[dielectric-dependent r2SCAN hybrid on r2SCAN geometries] Si [Fd-3m], zinc replacing silicon at the Shockley partial of 30° character, Burgers vector 1/6⟨112⟩, line along ⟨110⟩, glide plane (111), core structure: glide set, with its core atoms paired along the line, one defect per 15.4 Å of line (remark: the same calculation in r2SCAN missed its lab check): dislocation binding energy with the Fermi level at the middle of the band gap, positive if attractive, defect charge -1 in the bulk and 0 at the dislocation core = 0.82 eV
[dielectric-dependent range-separated hybrid r2SCAN] Ni-for-S substitution in a freestanding 1T-phase SnS2 monolayer (remark: the same atoms are lower as another defect; its spin or shape changed in this method; such values missed their lab check): trap level Et − Ev (+/0) = 2.26 eV, trap depth Ec − Et (+/0) = 1.32 eV, defect level ε(+1/0) with respect to the vacuum level = -5.76 eV, trap level Et − Ev (0/−) = 2.56 eV, trap depth Ec − Et (0/−) = 1.02 eV, defect level ε(0/-1) with respect to the vacuum level = -5.46 eV
[r2SCAN on HSE06 geometries] beta-Ga2O3, silicon on the gallium site paired with lithium on the gallium site, charge +1, spin 1, on the Ga site with 4 O at a mean 1.84 Å and the Ga site with 4 O at a mean 1.84 Å, about C1 symmetry, nucleus: Ga with 6 O at 1.93 to 2.07 Å, 2.03 Å from the atom with the most spin (remark: the isotropic part lacks core polarization; in a test radical the isotropic part was over 25% off the all-electron value): isotropic hf interaction constant a of ⁶⁹Ga = -33.1 MHz, dipolar hyperfine coupling T(⁶⁹Ga) (A∥ = A_iso + 2T) = -0.54 MHz
[PBE0-D3(BJ)/SMD//B3LYP-D4] Si–N bond cleavage by H3PO4 together with H3O⁺ in the silicon nitride cluster model Si(NH2)2(OH)-N(SiH3)2 in aqueous solution, 3 extra explicit H2O, [preassociated etchant] = 1 M, associative mechanism (remark: this method missed its lab check): Gibbs energy change ΔG for forming the prereaction complex from the separated reactants at 25 °C = -27.0 kJ mol⁻¹, ΔG for forming the first intermediate, an adduct, from the separate reactants at 25 °C = -35.9 kJ mol⁻¹, ΔG of TS2 vs. separated reactants (H transfer, 25 °C) = -34.1 kJ mol⁻¹, ΔG of the second intermediate vs. separated reactants (adduct, 25 °C) = -74.8 kJ mol⁻¹, free energy of the third transition state (Si–O bond forming, hydrogen transfer) with respect to the isolated reactants at 25 °C = -44.6 kJ mol⁻¹, relative free energy ΔG of the adduct INT3 at 25 °C with the separated reactants as reference = -56.9 kJ mol⁻¹
[r2SCAN ΔSCF] amorphous form of InGaZnO4, In atom (with a share of the trapped electrons; neighbours O at 2.04, 2.20, 2.23 and 2.37 Å; nearest metal Zn at 2.94 Å; 2.05 Å from the defect) at an O vacancy holding one H (charge -1; as H on metal; the missing O was bonded to 3 In and 1 Zn; nearest metals In at 1.7 Å, Zn at 1.7 Å, In at 2.1 Å, In at 2.5 Å and Ga at 3.6 Å) (remark: not checked against measurements; a learned potential made the glass; it may ionize in a larger cell; metals trap two of the electrons, and in HSE06 such forms are almost never as stable as charge +1; without the cell's charged background, about 0.2 eV higher per unit of positive charge): In 3d core-level binding energy shift relative to the In average in the defect-free film = -0.85 eV
[DFT-HSE06] wurtzite GaN, scandium on the gallium site paired with iron on the gallium site, charge 0, spin 5/2, about C1 symmetry, nucleus: Ga with 4 N at 1.94 to 1.95 Å, 3.16 Å from the atom with the most spin, mean of 2 alike (remark: the isotropic part lacks core polarization): ⁶⁹Ga principal hyperfine coupling constant (smallest in magnitude) = 5.05 MHz, gallium-69 hyperfine parameter along the principal axis of second-strongest coupling = 5.84 MHz, ⁶⁹Ga principal hyperfine coupling constant (largest in magnitude) = 8.26 MHz
[harmonic transition-state theory on RPBE//rev-vdW-DF2] reaction AlH3(N(CH3)3)* → AlH3* + N(CH3)3* on Al-terminated RuAl(100) precovered with 2.5 Me-amd per nm², 1.61 nm² cell, Me-amd: N,N'-dimethylacetamidinate (remark: any barrier to entering the layer is left out; only an estimate, as no saddle converged; may be too fast, as any rise to the separated fragments isn't counted): log10 γ (reaction probability per gas-phase collision with the surface, no blocking by the layer, 300 °C) = -6.6
[DFT-r2SCAN] Si substituting for C close to the interface between SiO2 and 4H-SiC(1-100), 2.1 Å into the 4H-SiC from interface 2, at a site bonded to 4 Si, Fermi level at the VBM of 4H-SiC, against Si and graphite (remark: one site in one model; includes a wider rearrangement of the stack; its rebonding leaves an atom further out short of a bond; not converged with the cell's size; not checked against measurements): defect formation energy in charge state +4 = 4.24 eV
[harmonic transition-state theory on RPBE//rev-vdW-DF2] reaction Al(CH3)3Cl* → Al(CH3)3* + Cl* on Al-terminated D023-ZrAl3(110): log10 of the forward rate coefficient in s⁻¹ at 200 °C = 7.6, log10 of the forward rate coefficient in s⁻¹ at 300 °C = 8.7, log10 of the forward rate coefficient in s⁻¹ at 400 °C = 9.5, base-10 logarithm of the per-site reverse rate constant in s⁻¹ at 300 °C and unit coverages = 6.3
[PBEsol on r2SCAN+rVV10 geometries] M-phase (P21/c) Hf0.5Zr0.5O2 (001) film with 6 layers of metal ions and vacuum on both sides, Hf and Zr in alternate planes, 2×1 cell, bare, doped with 1 Y for Hf and 1 interstitial H per 53 Å² cell, dopants in the middle layers (remark: not checked against measurements): solution energy, taking up bixbyite Y2O3 and H2O and giving off monoclinic HfO2 = 0.017 eV per Y
[r2SCAN+rVV10] BCl3 on mixed Cl/NH-terminated β-Si3N4(0001), 6.0 Cl and 6.0 NH per nm², 0.67 intact molecules per nm²: net QTAIM charge of the adsorbate = 0.00 e, adsorption-induced vacuum level shift = -0.03 eV
[rev-vdW-DF2] dissociation of adsorbed Hf(NH3)F3 into adsorbed Hf(NH3)F2 and F on the Hf/N-terminated HfN(100) surface: TS Hf···F distance (bond cleavage) = 3.42 angstrom, magnitude of the imaginary frequency at the transition state in the rigid-slab approximation = 51 cm^-1, net QTAIM charge on the adsorbate in the transition state = -0.90 e, ΔE_ZPE‡ for the forward reaction = 0.03 eV
[r2SCAN+rVV10] pristine monoclinic WO3(001), etch step HF(g) → F (on 1 W) + H (on 1 O) (HF splitting its H-F bond, starting over W and O), surface area of 1.08 nm² per cell (remark: the product is barely a minimum): zero-point contribution to the reaction energy, referenced to the separated reactants and taken to the product = 0.08 eV
[DD-PBE0 on HSE06 geometries] monoclinic O2Zr [P21/c], scandium on the zirconium site paired with chlorine on the oxygen site, charge -1, spin 1/2, on the O site with 3 Zr at a mean 2.09 Å, about C1 symmetry, nucleus: Zr with 7 O at 2.05 to 2.30 Å, 5.6 Å from the atom with the most spin (remark: hardly checked against measurements for such a metal; the orbital term is left out, and may be large; the isotropic part lacks core polarization): ⁹¹Zr anisotropic hyperfine coupling constant b (A∥ = a + 2b) = 0.36 MHz
[RPBE on rescaled rev-vdW-DF2 geometries] layer of atomic O on the Si/Ti-terminated C54-TiSi2(131) surface, axes a < b < c, 5.4 O atoms/nm² (remark: the same calculation in rev-vdW-DF2 missed its lab check on pure metals): reaction energy per O atom for H2O(g) → O* + H2(g), negative if exothermic = -1.31 eV
[harmonic transition-state theory on RPBE//rev-vdW-DF2] dissociation of adsorbed IrCl3 into adsorbed IrCl2 and Cl on CO-precovered Ir(111) (7.8 CO per nm²), in-plane cell area 1.03 nm² (remark: the layer rearranges into a higher form than its reference, and a lower one may exist; may be too fast, as any rise to the separated fragments isn't counted): log10 of the forward rate coefficient in s⁻¹ at 200 °C = 6.3, log10 of the forward rate coefficient in s⁻¹ at 300 °C = 7.4, log10 of the forward rate coefficient in s⁻¹ at 400 °C = 8.1, log10 γ (reaction probability per gas-phase collision with the surface, no blocking by the layer, 300 °C) = -5.2